indium zinc oxide (amorphous, 1 In per 5 Zn), Zn atom (neighbours O at 1.87, 1.92 and 2.00 Å; nearest metal In at 2.81 Å; 2.88 Å from the defect) at an O vacancy holding one H (charge 0; as H on metal; the missing O was bonded to 2 In and 1 Zn; nearest metals In at 2.3 Å, Zn at 2.5 Å, Zn at 2.6 Å, In at 2.7 Å and In at 2.8 Å) | r2SCAN (remark: not checked against measurements; a learned potential made the glass; the structure isn't a minimum in HSE06; the isotropic part lacks core polarization; this form is never the stable one in HSE06) | isotropic HFCC of ⁶⁷Zn: 135 MHz | ⁶⁷Zn hyperfine principal value (smallest in magnitude): 121 MHz | principal value of A(⁶⁷Zn) with the second-largest magnitude: 127 MHz | ⁶⁷Zn hyperfine principal value (largest in magnitude): 156 MHz
a-InGaZnO4, Zn atom (neighbours O at 1.93, 1.97, 2.13 and 2.26 Å; nearest metal Ga at 2.73 Å; 1.88 Å from the defect) at an O vacancy (charge +1; the missing O was bonded to 1 In, 1 Ga and 1 Zn; nearest metals Zn at 1.9 Å, Ga at 2.0 Å, In at 2.6 Å, Ga at 2.6 Å and In at 2.9 Å) | r2SCAN (remark: not checked against measurements; a learned potential made the glass; it may ionize in a larger cell; the isotropic part lacks core polarization; this form is never the stable one in HSE06) | isotropic HFCC of ⁶⁷Zn: 73.7 MHz | ⁶⁷Zn hyperfine principal value (smallest in magnitude): 66.6 MHz | principal value of A(⁶⁷Zn) with the second-largest magnitude: 67.4 MHz | ⁶⁷Zn hyperfine principal value (largest in magnitude): 87.2 MHz
gallium zinc oxide (amorphous, 1 Ga per 5 Zn), Zn atom (neighbours O at 1.93, 1.94, 1.94 and 2.13 Å; nearest metal Zn at 2.87 Å; 7.24 Å from the defect) at an O vacancy holding one H (charge 0; as H on metal; the missing O was bonded to 1 Ga and 2 Zn; nearest metals Zn at 1.8 Å, Zn at 2.1 Å, Zn at 2.7 Å, Zn at 2.8 Å and Ga at 2.8 Å) | r2SCAN (remark: not checked against measurements; a learned potential made the glass; the structure isn't a minimum in HSE06; the isotropic part lacks core polarization; this form is never the stable one in HSE06) | isotropic HFCC of ⁶⁷Zn: 6.8 MHz | ⁶⁷Zn hyperfine principal value (smallest in magnitude): 5.8 MHz | principal value of A(⁶⁷Zn) with the second-largest magnitude: 6.1 MHz | ⁶⁷Zn hyperfine principal value (largest in magnitude): 8.4 MHz
amorphous In-Ga-Zn oxide (In:Ga:Zn = 1:3:6), Zn atom (neighbours O at 1.86, 1.90, 1.92 and 2.28 Å; nearest metal Zn at 2.89 Å; 2.9 Å from the defect) at interstitial H (charge 0; as H on metal; nearest metals Zn at 1.8 Å, Ga at 2.8 Å, Zn at 2.9 Å, Zn at 3.0 Å and Zn at 3.2 Å) | LAK on r2SCAN geometries (remark: a learned potential made the glass; the structure isn't a minimum in HSE06; the isotropic part lacks core polarization; this form is never the stable one in HSE06) | isotropic HFCC of ⁶⁷Zn: -5.1 MHz | ⁶⁷Zn hyperfine principal value (smallest in magnitude): -5.0 MHz | principal value of A(⁶⁷Zn) with the second-largest magnitude: -5.1 MHz | ⁶⁷Zn hyperfine principal value (largest in magnitude): -5.4 MHz
gallium zinc oxide (amorphous, 1 Ga per 2 Zn), Zn atom (neighbours O at 1.88, 1.96 and 1.98 Å; nearest metal Zn at 2.74 Å; 2.07 Å from the defect) at an O vacancy (charge +1; the missing O was bonded to 1 Ga and 2 Zn; nearest metals Ga at 1.8 Å, Zn at 2.1 Å, Zn at 2.3 Å, Zn at 3.2 Å and Ga at 3.4 Å) | r2SCAN (remark: not checked against measurements; a learned potential made the glass; it may ionize in a larger cell; the isotropic part lacks core polarization; this form is never the stable one in HSE06) | isotropic HFCC of ⁶⁷Zn: 92.0 MHz | ⁶⁷Zn hyperfine principal value (smallest in magnitude): 87.0 MHz | principal value of A(⁶⁷Zn) with the second-largest magnitude: 88.0 MHz | ⁶⁷Zn hyperfine principal value (largest in magnitude): 101 MHz
indium zinc oxide (amorphous, 1 In per 2 Zn), Zn atom (neighbours O at 1.90, 1.91 and 2.06 Å; nearest metal Zn at 2.86 Å; 1.9 Å from the defect) at an O vacancy (charge +1; the missing O was bonded to 1 In and 2 Zn; nearest metals Zn at 1.9 Å, In at 2.0 Å, Zn at 2.9 Å, Zn at 3.3 Å and Zn at 3.4 Å) | HSE06 on r2SCAN geometries (remark: not checked against measurements; a learned potential made the glass; it may ionize in a larger cell; the isotropic part lacks core polarization; this form is never the stable one in HSE06) | isotropic HFCC of ⁶⁷Zn: 103 MHz | ⁶⁷Zn hyperfine principal value (smallest in magnitude): 96.0 MHz | principal value of A(⁶⁷Zn) with the second-largest magnitude: 100 MHz | ⁶⁷Zn hyperfine principal value (largest in magnitude): 114 MHz
a-In–Ga–Zn–O with cation ratio In:Ga:Zn = 1:1:2, Zn atom (neighbours O at 1.87, 1.90 and 1.93 Å; nearest metal Ga at 2.86 Å; 1.94 Å from the defect) at an O vacancy (charge +1; the missing O was bonded to 2 In and 2 Zn; nearest metals Zn at 1.9 Å, In at 2.0 Å, In at 2.5 Å, Zn at 3.0 Å and Ga at 3.4 Å) | r2SCAN (remark: not checked against measurements; a learned potential made the glass; the isotropic part lacks core polarization; this form is never the stable one in HSE06) | isotropic HFCC of ⁶⁷Zn: 25.2 MHz | ⁶⁷Zn hyperfine principal value (smallest in magnitude): 18.4 MHz | principal value of A(⁶⁷Zn) with the second-largest magnitude: 20.1 MHz | ⁶⁷Zn hyperfine principal value (largest in magnitude): 36.9 MHz
a-In–Ga–Zn–O with cation ratio In:Ga:Zn = 5:1:3, Zn atom (neighbours O at 1.94, 2.01, 2.03 and 2.14 Å; nearest metal In at 2.71 Å; 2.43 Å from the defect) at an O vacancy holding one H (charge 0; as H on metal; the missing O was bonded to 2 In, 1 Ga and 1 Zn; nearest metals Ga at 2.0 Å, In at 2.1 Å, In at 2.2 Å, Zn at 2.4 Å and In at 3.4 Å) | LAK on r2SCAN geometries (remark: not checked against measurements; a learned potential made the glass; the isotropic part lacks core polarization; this form is never the stable one in HSE06) | isotropic HFCC of ⁶⁷Zn: 43.8 MHz | ⁶⁷Zn hyperfine principal value (smallest in magnitude): 34.6 MHz | principal value of A(⁶⁷Zn) with the second-largest magnitude: 36.6 MHz | ⁶⁷Zn hyperfine principal value (largest in magnitude): 60.3 MHz
a-In–Ga–Zn–O with cation ratio In:Ga:Zn = 5:1:6, Zn atom (neighbours O at 1.95, 1.99, 2.04 and 2.44 Å; nearest metal Zn at 2.97 Å; 1.84 Å from the defect) at an O vacancy (charge +1; the missing O was bonded to 4 Zn; nearest metals Zn at 1.8 Å, Zn at 1.8 Å, Zn at 1.9 Å, Zn at 2.1 Å and Ga at 3.4 Å) | HSE06 on r2SCAN geometries (remark: not checked against measurements; a learned potential made the glass; it may ionize in a larger cell; the isotropic part lacks core polarization; this form is never the stable one in HSE06) | isotropic HFCC of ⁶⁷Zn: 150 MHz | ⁶⁷Zn hyperfine principal value (smallest in magnitude): 143 MHz | principal value of A(⁶⁷Zn) with the second-largest magnitude: 144 MHz | ⁶⁷Zn hyperfine principal value (largest in magnitude): 164 MHz
gallium zinc oxide (amorphous, 2 Ga per 1 Zn), Zn atom (neighbours O at 1.93, 1.96, 1.96 and 2.00 Å; H at 1.71 Å; nearest metal Ga at 2.88 Å; 1.71 Å from the defect) at interstitial H (charge 0; as H on metal; nearest metals Zn at 1.7 Å, Ga at 1.9 Å, Ga at 2.6 Å, Zn at 2.8 Å and Ga at 3.4 Å) | LAK on r2SCAN geometries (remark: a learned potential made the glass; the structure isn't a minimum in HSE06; the isotropic part lacks core polarization; this form is never the stable one in HSE06) | isotropic HFCC of ⁶⁷Zn: -46.3 MHz | ⁶⁷Zn hyperfine principal value (smallest in magnitude): -24.1 MHz | principal value of A(⁶⁷Zn) with the second-largest magnitude: -48.3 MHz | ⁶⁷Zn hyperfine principal value (largest in magnitude): -66.5 MHz
a-In–Ga–Zn–O with cation ratio In:Ga:Zn = 1:1:4, Zn atom (neighbours O at 1.93, 2.01 and 2.02 Å; H at 1.68 and 1.99 Å; nearest metal Zn at 2.65 Å; 1.68 Å from the defect) at an O vacancy holding two H (charge +1; as two H on metals; the missing O was bonded to 1 In and 3 Zn; nearest metals Zn at 1.8 Å, Zn at 1.9 Å, Zn at 2.1 Å, In at 2.6 Å and Ga at 3.2 Å) | HSE06 on r2SCAN geometries (remark: a learned potential made the glass; the isotropic part lacks core polarization; this form is never the stable one in HSE06) | isotropic HFCC of ⁶⁷Zn: -4.7 MHz | ⁶⁷Zn hyperfine principal value (smallest in magnitude): -5.6 MHz | principal value of A(⁶⁷Zn) with the second-largest magnitude: 8.2 MHz | ⁶⁷Zn hyperfine principal value (largest in magnitude): -16.7 MHz
amorphous In-Ga-Zn oxide (In:Ga:Zn = 2:2:1), Zn atom (neighbours O at 1.94, 2.00, 2.03, 2.07 and 2.12 Å; nearest metal Ga at 2.72 Å; 3.64 Å from the defect) at interstitial H (charge 0; as H on metal; nearest metals Zn at 1.7 Å, Ga at 1.9 Å, In at 2.9 Å, Ga at 3.1 Å and In at 3.1 Å) | LAK on r2SCAN geometries (remark: a learned potential made the glass; the structure isn't a minimum in HSE06; the isotropic part lacks core polarization; this form is never the stable one in HSE06) | isotropic HFCC of ⁶⁷Zn: -4.5 MHz | ⁶⁷Zn hyperfine principal value (smallest in magnitude): -1.5 MHz | principal value of A(⁶⁷Zn) with the second-largest magnitude: -4.7 MHz | ⁶⁷Zn hyperfine principal value (largest in magnitude): -7.2 MHz
indium zinc oxide (amorphous, 1 In per 3 Zn), Zn atom (neighbours O at 1.96, 1.96, 2.04 and 2.10 Å; H at 1.73 Å; nearest metal Zn at 2.85 Å; 1.73 Å from the defect) at interstitial H (charge 0; as H on metal; nearest metals Zn at 1.7 Å, Zn at 2.1 Å, Zn at 2.8 Å, Zn at 3.0 Å and Zn at 3.1 Å) | LAK on r2SCAN geometries (remark: a learned potential made the glass; the structure isn't a minimum in HSE06; the isotropic part lacks core polarization; this form is never the stable one in HSE06) | isotropic HFCC of ⁶⁷Zn: -41.9 MHz | ⁶⁷Zn hyperfine principal value (smallest in magnitude): -16.4 MHz | principal value of A(⁶⁷Zn) with the second-largest magnitude: -47.7 MHz | ⁶⁷Zn hyperfine principal value (largest in magnitude): -61.4 MHz
gallium zinc oxide (amorphous, 1 Ga per 1 Zn), Zn atom (neighbours O at 1.92, 1.95, 2.01 and 2.07 Å; nearest metal Zn at 2.73 Å; 4.29 Å from the defect) at interstitial H (charge 0; as H on metal; nearest metals Zn at 1.7 Å, Zn at 1.8 Å, Ga at 3.2 Å, Ga at 3.3 Å and Ga at 3.3 Å) | r2SCAN (remark: a learned potential made the glass; the structure isn't a minimum in HSE06; the isotropic part lacks core polarization; this form is never the stable one in HSE06) | isotropic HFCC of ⁶⁷Zn: -7.3 MHz | ⁶⁷Zn hyperfine principal value (smallest in magnitude): -6.4 MHz | principal value of A(⁶⁷Zn) with the second-largest magnitude: -7.0 MHz | ⁶⁷Zn hyperfine principal value (largest in magnitude): -8.5 MHz
indium zinc oxide (amorphous, 2 In per 1 Zn), Zn atom (neighbours O at 2.04, 2.10, 2.14 and 2.16 Å; H at 1.70 Å; nearest metal Zn at 2.76 Å; 1.7 Å from the defect) at an O vacancy holding one H (charge 0; as H on metal; the missing O was bonded to 2 In and 1 Zn; nearest metals In at 2.0 Å, In at 2.0 Å, Zn at 3.0 Å, Zn at 3.3 Å and In at 3.7 Å) | r2SCAN (remark: not checked against measurements; a learned potential made the glass; it may ionize in a larger cell; the isotropic part lacks core polarization; this form is never the stable one in HSE06) | isotropic HFCC of ⁶⁷Zn: 18.1 MHz | ⁶⁷Zn hyperfine principal value (smallest in magnitude): 16.6 MHz | principal value of A(⁶⁷Zn) with the second-largest magnitude: 17.0 MHz | ⁶⁷Zn hyperfine principal value (largest in magnitude): 20.6 MHz
amorphous In-Ga-Zn oxide (In:Ga:Zn = 3:1:2), Zn atom (neighbours O at 1.92, 1.95, 2.07 and 2.12 Å; H at 1.79 Å; nearest metal In at 3.12 Å; 1.79 Å from the defect) at interstitial H (charge 0; as H on metal; nearest metals Zn at 1.7 Å, Zn at 1.8 Å, Zn at 3.0 Å, In at 3.6 Å and In at 3.7 Å) | HSE06 on r2SCAN geometries (remark: a learned potential made the glass; the structure isn't a minimum in HSE06; the isotropic part lacks core polarization; this form is never the stable one in HSE06) | isotropic HFCC of ⁶⁷Zn: -94.0 MHz | ⁶⁷Zn hyperfine principal value (smallest in magnitude): -76.0 MHz | principal value of A(⁶⁷Zn) with the second-largest magnitude: -93.0 MHz | ⁶⁷Zn hyperfine principal value (largest in magnitude): -114 MHz
amorphous In-Ga-Zn oxide (In:Ga:Zn = 1:3:2), Zn atom (neighbours O at 1.95, 1.97, 1.99 and 2.16 Å; H at 1.75 Å; nearest metal Ga at 2.85 Å; 1.75 Å from the defect) at interstitial H (charge 0; as H on metal; nearest metals Zn at 1.7 Å, Ga at 2.8 Å, Ga at 2.8 Å, Zn at 3.0 Å and Zn at 3.1 Å) | LAK on r2SCAN geometries (remark: a learned potential made the glass; the structure isn't a minimum in HSE06; the isotropic part lacks core polarization; this form is never the stable one in HSE06) | isotropic HFCC of ⁶⁷Zn: -53.0 MHz | ⁶⁷Zn hyperfine principal value (smallest in magnitude): -36.5 MHz | principal value of A(⁶⁷Zn) with the second-largest magnitude: -49.1 MHz | ⁶⁷Zn hyperfine principal value (largest in magnitude): -73.6 MHz
indium zinc oxide (amorphous, 5 In per 1 Zn), Zn atom (neighbours O at 1.88, 1.98, 1.98 and 2.05 Å; H at 1.75 Å; nearest metal In at 2.91 Å; 1.75 Å from the defect) at interstitial H (charge 0; as H on metal; nearest metals Zn at 1.7 Å, In at 2.1 Å, In at 3.0 Å, In at 3.1 Å and In at 3.2 Å) | r2SCAN (remark: a learned potential made the glass; the structure isn't a minimum in HSE06; the isotropic part lacks core polarization; this form is never the stable one in HSE06) | isotropic HFCC of ⁶⁷Zn: -72.4 MHz | ⁶⁷Zn hyperfine principal value (smallest in magnitude): -58.5 MHz | principal value of A(⁶⁷Zn) with the second-largest magnitude: -65.1 MHz | ⁶⁷Zn hyperfine principal value (largest in magnitude): -93.6 MHz
a-In–Ga–Zn–O with cation ratio In:Ga:Zn = 1:4:1, Zn atom (neighbours O at 1.86, 1.93 and 2.20 Å; nearest metal Ga at 2.62 Å; 1.65 Å from the defect) with the most spin in its sphere at an O vacancy (charge +1; the missing O was bonded to 1 Ga and 2 Zn; nearest metals Zn at 1.6 Å, Ga at 2.0 Å, Zn at 2.2 Å, Ga at 3.2 Å and In at 3.6 Å) | HSE06 on r2SCAN geometries (remark: not checked against measurements; a learned potential made the glass; the isotropic part lacks core polarization; this form is never the stable one in HSE06) | isotropic HFCC of ⁶⁷Zn: 345 MHz | ⁶⁷Zn hyperfine principal value (smallest in magnitude): 331 MHz | principal value of A(⁶⁷Zn) with the second-largest magnitude: 335 MHz | ⁶⁷Zn hyperfine principal value (largest in magnitude): 370 MHz
amorphous In-Ga-Zn oxide (In:Ga:Zn = 2:1:3), Zn atom (neighbours O at 1.96, 1.99, 2.01 and 2.04 Å; nearest metal Zn at 2.80 Å; 2.01 Å from the defect) at an O vacancy (charge +1; the missing O was bonded to 2 In and 2 Zn; nearest metals Zn at 2.0 Å, In at 2.0 Å, In at 2.4 Å, Zn at 2.8 Å and In at 3.4 Å) | r2SCAN (remark: not checked against measurements; a learned potential made the glass; it may ionize in a larger cell; the isotropic part lacks core polarization; this form is never the stable one in HSE06) | isotropic HFCC of ⁶⁷Zn: 16.4 MHz | ⁶⁷Zn hyperfine principal value (smallest in magnitude): 14.2 MHz | principal value of A(⁶⁷Zn) with the second-largest magnitude: 16.1 MHz | ⁶⁷Zn hyperfine principal value (largest in magnitude): 18.8 MHz